When a dilute Mg dopant in Ta$_5$Mo$_4$Fe (P4/mmm, #123) is calculated with r²SCAN, the solution energy of Mg on the Ta site is 1.43 eV, the heat of solution of magnesium on the tantalum sublattice at the solubility limit is 1.43 eV and the ΔV per Mg-for-Ta substitution is 1.0 Å3.